3C-SiC (F-43m), Au on C's site, charge +2, 1 unpaired electron; r2SCAN + T-matrix (remark: not checked against measurements; the defect's scattering is probably a little low; a charged defect's resonance can depend on the cell's size; leaves out scattering by the defect's spin or reorientation; rough, as its electronic state depends on the k-points; its structure depends on the supercell's size); ν_res, lowest resonant scattering frequency of phonons, sharp or broad, from phase shifts 1.5 THz